Task: estimate the CCSD(T)//ωB97X-D3(BJ) result for gaseous C2Cl4 (name: tetrachloroethylene).
Answer: VIE 9.55 eV, adiabatic ionisation potential (AIP) 9.28 eV and electron affinity (adiabatic) 0.56 eV

Q: What does transition-state theory on rev-vdW-DF2//r²SCAN+rVV10 give for the reaction [C5H7O2]* + MoO2Br2 → Br* + [C5H7O2]MoO2Br at a full inhibitor layer of acetylacetone (enol) (bound by Hacac + NH2* → C5H7O2* + NH3; 3.4 per nm²) on amorphous Si3N4 with 4.3 NH2 and 4.3 NH per 100 Å² of surface (in-plane cell area 1.16 nm², pressure of the gas 10 Pa) (remark: not checked against measurements; a higher saddle may lie on the way; its edge-sharing tetrahedra may be unusually reactive; one patch of a glass that a learned potential made; the slab has a lower form; with estimated vibrations)?
A: The log10 of the net rate per site in s⁻¹ at 250 °C, ignoring competing reactions is -25.2, the log10 of the net rate per site in s⁻¹ at 400 °C, ignoring competing reactions is -19.7 and the log10 of the net rate per site in s⁻¹ at 550 °C, ignoring competing reactions is -16.1.

Q: What does r²SCAN + T-matrix and Boltzmann transport give for interstitial F in C in Fd-3m (charge +1, no free-carrier scattering, 1e20 defects/cm³, 300 K, relaxation-time approximation) (remark: this method missed its lab check on dopants that give free carriers; rough, as an atom is too loosely held to be harmonic)?
A: The frequency below which phonons contribute 50% of κL is 7.4 THz and the Λph at 50% cumulative κph is 860 nm.

Task: estimate the DFT-r2SCAN result for InP:Bi (F-43m, [Bi] = 1.2×10²¹ cm⁻³, 6.25% of the P sublattice) (periodically repeated neutral impurity, at the pure host's r2SCAN+rVV10 lattice constants, SOC not included) (remark: not checked against measurements).
Answer: change in energy with doping of the lowest level arising from valence band edge splitting -0.670 eV, share of the valence-band-edge spectral weight in the lowest split level 12 %, change in energy with doping of the next-to-lowest level arising from valence band edge splitting 0.191 eV and spectral weight w of the second-lowest-lying state split from the VB edge 86 %

Q: What does DFT-r2SCAN give for an O atom (bonded to 3 In and 1 Zn; 3.35 Å from the defect) at an O vacancy holding one H (charge +1; as H on metal; the missing O was bonded to 2 In and 1 Ga; nearest metals In at 2.1 Å, In at 2.1 Å, Ga at 2.8 Å, Zn at 3.7 Å and Ga at 3.9 Å) in amorphous In-Ga-Zn oxide (In:Ga:Zn = 2:1:1) (remark: such values missed their lab check; a learned potential made the glass; includes a lasting rearrangement of the glass; the sign means little, as η is near 1)?
A: The oxygen-17 quadrupolar coupling C_Q is -1.51 MHz and the asymmetry parameter of the nuclear quadrupole interaction is 0.96.

Task: estimate the one-shot HSE06 on r²SCAN+rVV10 orbitals and geometries result for a slab model of the monoclinic Hf0.5Zr0.5O2 (011) surface (P21/c, free-standing, 8 cation layers) (layered Hf/Zr ordering, 1 adsorbed H2O per face, 38 Å² surface cell) (remark: this method missed its lab check; sensitive to the arrangement of H; the k-mesh can miss a band edge).
Answer: E_vac − E_VBM(bulk) averaged over both surfaces 6.91 eV

Q: What does ωB97X-D3(BJ) give for gaseous ZrCl4(OMe2)⁻ (doublet, anion of: tetrachloro(dimethyl ether)zirconium)?
A: The stockholder (Hirshfeld) charge on Zr is 0.33 e, the minimum Hirshfeld atomic charge q(Cl) is -0.38 e, the most positive Cl net atomic charge by Hirshfeld partitioning is -0.34 e, the Hirshfeld charge on the dimethyl ether ligand is 0.06 e, the integrated spin density on the Zr atom (Hirshfeld partitioning) is 0.79 and the min. Hirshfeld spin on one Cl atom is 0.05.

Q: What does HISS give for oxygen vacancy with incorporated hydrogen near the interface between amorphous Al2O3 and the amorphous InGa3Zn2O8 beneath it (0.7 angstroms inside the Al2O3 (amorphous) from interface 1) (remark: one site in one model; shallow levels aren't counted; the passivant doesn't stay bonded at the defect; includes a wider rearrangement of the stack)?
A: The thermodynamically stable charge state for all Fermi levels in the gap of amorphous InGa3Zn2O8 is 3 e.

Task: estimate the ωB97M-V//r²SCAN+rVV10 result for the reaction Al(CH3)3(g) + H* → Al(CH3)2* + CH4(g) (exchange with a surface group; the molecule's C atom bonds to the surface group's H atom, and the rest of the molecule stays on the surface) at a surface N atom on H-covered GaN(000-1) surface (three out of four top-layer atoms carry H, 1.05 nm² simulation cell) (remark: not checked against measurements).
Answer: activation barrier relative to the adsorbed state 1.58 eV, transition state energy with respect to the isolated reactants -0.80 eV and reverse barrier from the adsorbed products 1.10 eV

Task: estimate the r²SCAN on HSE06 geometries result for a germanium substitutional complexed with hydrogen at an interstitial site in diamond cubic Si in No. 227 (charge 0, spin 1/2, about C3v symmetry, nucleus: Si with 4 Si at 2.33 to 2.36 Å, 3.52 Å from the atom with the most spin, mean of 3 alike) (remark: this charge is never the stable one; probably depends on the cell's size; rough, as it's sensitive to the k-mesh; the isotropic part lacks core polarization).
Answer: isotropic ²⁹Si hyperfine parameter A_iso -8.73 MHz and axial spin-dipolar term b of the ²⁹Si A-tensor (A∥ = a_iso + 2b) 0.60 MHz

Task: estimate the DFT-HSE06 result for interstitial hydrogen in amorphous indium zinc oxide (In:Zn = 1:5) (mean over samples, EF = E_CBM, vs. ½H2) (remark: a learned potential made the glass; the activation energy is too high, to judge by measurements).
Answer: ΔEf(min) + ΔEm(long-range) for charge state +1 0.08 eV

Q: What does DFT-r2SCAN give for a Ga atom (bonded to 4 O and 1 H; to 4 O without the defect; 1.55 Å from the defect) at an O vacancy holding two H (charge +2; as one H on metal and a hydroxyl; the missing O was bonded to 1 In and 2 Ga; nearest metals Ga at 1.6 Å, Ga at 2.0 Å, In at 2.6 Å, Ga at 3.2 Å and Ga at 3.3 Å) in amorphous In-Ga-Zn oxide (In:Ga:Zn = 1:4:1) (remark: such values missed their lab check; a learned potential made the glass)?
A: The ⁷¹Ga quadrupolar coupling constant C_Q is 16.1 MHz and the asymmetry parameter of the nuclear quadrupole interaction is 0.52.

Task: estimate the DFT-HSE06 result for an O2 molecule at an interstitial site in amorphous InGaZnO with an In:Ga:Zn ratio of 3:1:1 (cavity-adjacent position occupied in the 0 charge state by spin-triplet O2, both O atoms uncoordinated by metal) (remark: a learned potential made the glass; not checked against measurements, and a related check on crystals missed; one site in one model).
Answer: effective correlation energy U 0.06 eV

Q: What does LAK on r²SCAN geometries give for a Zn atom (bonded to 4 O at 1.87 to 2.00 Å) in glassy InGaZnO4 (sample 2, generated by quenching, no defect introduced) (remark: such values missed their lab check; a learned potential made the glass)?
A: The QCC C_Q for Zn-67 is -23.0 MHz.

Q: What does rev-vdW-DF2//r²SCAN+rVV10 give for the removal of one surface atom as MoCl5(g) on Mo(110) + 10.7 Cl/nm² (adsorbed on the bare surface) (0.84 nm² supercell) (remark: not checked against measurements; an upper bound)?
A: The lowest-energy removal cost among the sites examined, any ligands taken off the surface is 7.11 eV.

Q: What does dielectric-dependent range-separated hybrid r²SCAN give for Sn on Se's site in free-standing monolayer SnSe (puckered) (remark: one charge is never the lowest in HSE06 (negative U); an unsure charge correction; a charge is only barely stable; such values missed their lab check)?
A: The (1+/2+) charge transition level above the VBM is 0.59 eV, the (1+/2+) charge transition level below the CBM is 1.61 eV and the ε(+2/+1) vs. vacuum is -4.50 eV.

Q: What does optB88-vdW//rev-vdW-DF2 give for MoO2(NH3)* → MoO(NH3)* + O* on the Mo/N-terminated β-Mo2N(001) surface (remark: this method puts whole depositions too far uphill)?
A: The ΔEr (each adsorbed species calculated separately) is 1.14 eV.

Q: What does LDA on r²SCAN+rVV10 geometries give for a tetragonal P4mm BaTiO3(001) ferroelectric capacitor with Pt(001) electrodes under short-circuit boundary conditions (17 cation planes thick, ending in BaO, at -3% biaxial strain, fcc Pt strained to fit the film, single domain) (remark: not checked against measurements; an interface reacted)?
A: The out-of-plane electric field Ez inside the film (negative if antiparallel to P) is 0.7 MV/cm.

Q: What does DFT-PBEsol give for interstitial S at the basal ⟨a⟩ edge dislocation in Ru in No. 194 (dislocation with 1/3⟨11-20⟩ Burgers vector on the (0001) slip plane, line parallel to ⟨1-100⟩, supercell length 9.3 Å per defect along the line)?
A: The bulk value of the shortest S bond length is 2.11 Å and the q_Löwdin(S), bulk is 0.46 e.

Q: What does HSE06 ΔSCF on r²SCAN+rVV10 geometries give for a surface Hf atom (bonded to 6 O, and to C of the adsorbate; 0.8 Å below the adsorbate-free surface's top heavy atom) beside intact adsorbed GaMe3 on clean monoclinic HfO2(-111) surface (adsorbed at an areal density of 0.76/nm²) (remark: its lab check passed, but had no case like this; its calibration, in a metal, may not carry over; less sure for a transition metal in a compound)?
A: The Hf 4f7/2 BE (vs. E_vac of the adsorbate-free surface, one-point calibration to experiment) is 21.63 eV.

Task: estimate the RPBE on r²SCAN+rVV10 geometries result for one lead atom on an unsupported, defect-free hexagonal bilayer of SiO2 (remark: not checked against measurements).
Answer: permeation barrier across the sheet, referenced to the landing site 2.71 eV

Q: What does rev-vdW-DF2 give for AlH(CH3)2(ads) on (Al,Ni)-terminated NiAl(110) with CO(ads) already present at 8.5 nm⁻² (supercell area of 0.94 nm²)?
A: The Bader charge on the adsorbate (net) is 0.11 e, the work-function difference between the surface with and without the adsorbate is -0.24 eV and the highest unscaled harmonic adsorbate frequency ω_max is 3020 cm⁻¹.

Task: estimate the r²SCAN on r²SCAN+rVV10 geometries result for the reaction Si-O + HCl → Si-Cl + H-O of one molecule with one Si-O bond in amorphous SiO2 (lowest found in a search over such bonds) (remark: the same calculation in r2SCAN+rVV10 missed its lab check on reaction energies; a learned potential made the glass).
Answer: net reaction energy E_rxn (reference: molecule in vacuum and empty glass matrix, negative values favorable) -0.15 eV

Q: What does DFT-HSE06 give for extra H atom at an interstitial site near the amorphous Al2O3/amorphous In3GaZn2O8 interface (site in a-Al2O3 at 2.3 Å from interface no. 1, bound to 1 O in the +1 state and to 1 Ga plus 1 In in the -1 state) (remark: one site in one model; one charge is only metastable; its depth differs with its charge; this method missed its lab check; includes rebonding)?
A: The mass-weighted displacement ΔQ between charge states +1 and -1 is 20.5 amu^½ Å.